We ran GGA-PBEsol on the point defect Siᵢ⁰ in LaPt₂Si₂ in I4/mmm (25 atoms per supercell, pure elements as reference) and found that its formation energy is 3.18 eV.